Computed values

- epsilon-indium monoselenide (P-6m2), Cd_Se center (site 1 of 2), substitution level 1/16: rVV10 (remark: doubtful) substitution energy 1.97 eV
- gamma-Ba4Ta2O9 (P63/m), In_Ta center, substitution level 1/4: r²SCAN lattice constant a 6.064 Å, lattice constant c 16.99 Å, mean distance from the doped site to its 3 nearest neighbours 2.099 Å, change in volume per atom 1.730 %
- Ca1 In4 La2 Sr1 (R-3m): GGA-PBEsol density of states within about 0.4 eV of the Fermi level 0.701 states/eV per atom
- Pd3 Se1 (P1), V_Se^0 center, 32 atoms per supercell: r²SCAN density of states within about 0.4 eV of the Fermi level 0.602 states/eV per atom
- Al3 Co1 Mo2 Ti6 (Cmmm): optPBE-vdW (remark: doubtful: it includes the strain energy of another functional's geometry) energy of mixing from Ti3MoAl2 and Ti3MoCo2 in the Cmmm structure 11.78 meV/atom
- (110) Fe1 Pt1 Sc2 surface (P4/mmm), thickness t = 9.0 Å: HSE magnetic moment 0.53 μB per atom
- Ag2 Ge1 Hg1 Se2 Te2 (C2), Ga_Hg center, substitution level 1/4: r²SCAN substitution energy -0.16 eV
- As2 Ge1 Mg2 P2 Si1 (C2): r²SCAN volume 22.6 Å³ per atom
- TiO2, (001) film, about 7 Å thick, with Ta for the outermost Ti: GGA-PBEsol (remark: doubtful: the gap is so narrow that the bands may be crossed or inverted) computed band gap 0.14 eV
- Ga5P3As2 (Imm2), neutral P vacancy (site 2 of 2), 50-atom cell, from the pure elements: PBEsol+D3 (remark: doubtful: it includes the strain energy of another functional's geometry) formation energy 3.48 eV
- trinickel boride (Cmcm), Co_Ni center (14-fold site), substitution level 1/18: HSE density of states within about 0.4 eV of the Fermi level 0.381 states/eV per atom, spin polarisation near the Fermi level -4.78 %, net spin moment of the cell 2.505 μB, largest spin moment on one atom 1.915 μB
- Ir5 Ru1 Si4 Ta2 (I4/mmm): OFR2 energy of mixing from TaRu3Si2 and TaIr3Si2 in the P4/mmm structure -67.03 meV/atom